First-principles data

We ran r²SCAN with HSE06 band edges on Zn2MgN2 [P-3m1] and found that its p type limit above valence band is 0.21 eV and its n type limit below conduction band is 0.23 eV.
When garnet-type In2Ca3Si3O12 is calculated with r²SCAN with HSE06 band edges, the p type limit above valence band is 1.21 eV and the n type limit below conduction band is 0.87 eV.